First-principles data

## diamond cubic silicon (space group Fd-3m), S(Si) center, charge state +1, 1 unpaired electron, free-carrier scattering neglected, defect concentration 1 × 10²⁰ cm⁻³
r2SCAN + T-matrix and Boltzmann transport results
remark: this method missed its lab check on dopants that give free carriers; leaves out scattering by the defect's spin or reorientation
lattice thermal conductivity at 300 K (free paths limited by boundaries to 20 nm): 13.3 W/(m K)
lattice thermal conductivity at 300 K (free paths limited by boundaries to 100 nm): 23.7 W/(m K)
lattice thermal conductivity at 300 K (free paths limited by boundaries to 1000 nm): 32.9 W/(m K)

## clean Ru(0001), reaction Ta(NtBu)(NMe2)3 → Ta(NtBu)(NMe2)2* + NMe2* (Ta(NtBu)(NMe2)3 = (tert-butylimido)tris(dimethylamido)tantalum) at a full inhibitor layer of (dimethylamino)trimethylsilane (bound by SiMe3(NMe2) → SiC5H14N* + ½ H2; 1.9 per nm²), less one molecule per cell,, 1.57 nm² of surface per supercell
optB88-vdW//r2SCAN+rVV10 results
remark: not checked against measurements
reaction energy (from the separated reactants to the adsorbed products): -1.80 eV

## cyclo[C(CH2CH3)CH2CH2CHCHCH] adsorbed on Mo(110)
detailed balance with unit sticking on rev-vdW-DF2 results
remark: this method missed its lab check on binding energies
log10 of the desorption rate constant in s⁻¹ (200 °C): -10.5
log10 of the desorption rate constant in s⁻¹ (300 °C): -5.3
log10 of the desorption rate constant in s⁻¹ (400 °C): -1.8

## reaction 3 Al(CH3CH(CH2)CH3)3(g) + Cu(P(CH3)3)(acac)(g) → CuAl2(s) + Al(CH3CH(CH2)CH3)2(acac)(g) + 7 CH3C(CH2)CH3(g) + P(CH3)3(g) + 7/2 H2(g), acac: acetylacetonate
optB88-vdW//rev-vdW-DF2 results
remark: this method missed its lab check, putting depositions too far uphill
electronic reaction energy: 2.29 eV
reaction free energy with each gas at 1 bar (200 °C): -4.51 eV
reaction free energy with each gas at 1 bar (300 °C): -5.71 eV
reaction free energy with each gas at 1 bar (400 °C): -6.91 eV

## free-standing (110) film of 10 cation layers cut from zinc blende (F-43m) AlN, 2×2 slab supercell, top and bottom each binding 5 H2O per 54 Å² cell, (hkl) in the 4.4 × 4.4 × 4.4 Å setting
r2SCAN+rVV10 results
remark: not checked against measurements
mean bond length in cation layer 1 (counted from the surface, mean of both faces): 1.848 Å
mean bond length in cation layer 2 (counted from the surface, mean of both faces): 1.864 Å
mean bond length in cation layer 3 (counted from the surface, mean of both faces): 1.895 Å
mean bond length in cation layer 4 (counted from the surface, mean of both faces): 1.888 Å
mean bond length in cation layer 5 (counted from the surface, mean of both faces): 1.889 Å

## amorphous indium-gallium oxide (1:5 In:Ga), In atom (neighbours O at 2.06, 2.07, 2.11, 2.15 and 2.23 Å; nearest metal Ga at 3.08 Å; 3.52 Å from the defect) at an O vacancy (charge +1; the missing O was bonded to 4 Ga; nearest metals Ga at 1.9 Å, Ga at 2.2 Å, Ga at 2.3 Å, Ga at 2.4 Å and Ga at 3.5 Å)
DFT (r2SCAN) results
remark: not checked against measurements; a learned potential made the glass; it may ionize in a larger cell; this method's Ga and In couplings were 30 to 70% too small in two measured radicals; the isotropic part lacks core polarization; this form is never the stable one in HSE06
isotropic ¹¹⁵In hyperfine coupling: 120 MHz
principal ¹¹⁵In hyperfine value (smallest in size): 120 MHz
principal ¹¹⁵In hyperfine value (middle in size): 120 MHz
principal ¹¹⁵In hyperfine value (largest in size): 121 MHz

## transition state of the gas-phase oxidative addition Rh(C2H4)2(acac) + SiH4 → RhH(C2H4)2(SiH3)(acac), singlet path; acac: acetylacetonate
ωB97X-D3(BJ) results
Si-H distance (breaking bond): 1.61 Å
Si-H Mayer bond order (breaking bond): 0.59
Rh-Si distance (forming bond): 2.51 Å
Rh-Si Mayer bond order (forming bond): 0.52
Rh-H distance (forming bond): 1.76 Å
Rh-H Mayer bond order (forming bond): 0.35

## gas-phase reaction AlHMe2 + NH3 → AlHMe(NH2) + CH4
PBE0-D3(BJ) results
remark: not checked against measurements
reaction enthalpy at 298 K: -97.2 kJ/mol
reaction entropy at 298 K and 1 bar: -17 J/(mol K)

## the aqueous conversion of [Zn(C6H5O2)(H2O)4]⁺ (octahedral, singlet, ligand bound by 1 phenolic O and 1 phenolic OH, protonated at coordinated phenolic O) to [Zn(C6H5O2)(H2O)5]⁺ (octahedral, singlet, ligand bound by 1 phenolic O, protonated at phenolic O), balanced by liquid water; ligand, in any protonation state: catecholate
PBE0-D3(BJ)/SMD//B3LYP-D4 with no outer waters results
remark: not checked against measurements
standard Gibbs energy change at 25 °C: 13.4 kJ/mol

## La- and Nb-codoped o-ZrO2 (Pca2₁), La at 3.12% and Nb at 3.12% of the cation sublattice, zero stress, single Zr30LaNbO64 SQS, single domain, axis 1 ∥ long axis, axis 3 ∥ P (fluorite reference)
r2SCAN+rVV10 results
remark: not checked against measurements
elastic constant C11: 351 GPa
elastic constant C22: 378 GPa
elastic constant C33: 359 GPa
elastic constant C23: 125 GPa
elastic constant C13: 103 GPa
elastic constant C12: 138 GPa

## gaseous SiF3(Me-amd)⁻, doublet, anion of: (N,N'-dimethylacetamidinato)trifluorosilane
ωB97X-D3(BJ) results
remark: the ion is at best metastable
shortest Si-F distance (center to ligand): 1.641 Å
longest Si-F distance (center to ligand): 1.678 Å
shortest Si-N distance (center to ligand): 1.765 Å
longest Si-N distance (center to ligand): 1.853 Å
smallest F-Si-F angle: 92 degrees
largest F-Si-F angle: 107 degrees

## regular Si-Si bond with added NH near the interface of nitrided SiO2 on Si(001), in the silicon, 1.2 Å away from interface 1
hybrid DFT (HSE06) results
remark: one site in one model; this method missed its lab check
isotropic Si-29 hyperfine coupling of the atom with the most spin (charge state -1): -296.6 MHz

## splitting of CH3OH* into CH3* and OH* on the tetragonal WSi2(112) surface with silicon as the outermost layer
r2SCAN+rVV10//rev-vdW-DF2 results
remark: the same calculation in rev-vdW-DF2 missed its lab check; a structure isn't fully relaxed
activation barrier from the adsorbed reactant: 0.80 eV
energy of the transition state relative to the gas-phase reactant: -0.07 eV

## the gas-phase reaction SnMe3Et → SnMe3 + Et
a collision-limit estimate on PBE0-D3(BJ) results
remark: not checked against measurements
log10 of an upper bound on the high-pressure rate constant in s⁻¹ (200 °C): -9.6
log10 of an upper bound on the high-pressure rate constant in s⁻¹ (300 °C): -4.5
log10 of an upper bound on the high-pressure rate constant in s⁻¹ (400 °C): -1.0

## clean W(110), reaction aniline → C6H6N* + H* (by C-H scission), 1.13 nm² surface unit cell, gas-phase pressure of 10 Pa
transition-state theory on rev-vdW-DF2//r2SCAN+rVV10 results
remark: this method missed its lab check on sticking probabilities; with estimated vibrations
log10 of the rate constant of the reaction from the adsorbed state in s⁻¹ (250 °C): 6.5

## gas-phase EI fragmentation pathway Mo(CO)(PF3) + e⁻ → [Mo(CO)]⁺ + PF3 + 2e⁻
B2GP-PLYP-D3(BJ)//ωB97X-D3(BJ) results
remark: not checked against measurements; a ground state's spin is unsure
thermochemical threshold energy at 0 K: 8.17 eV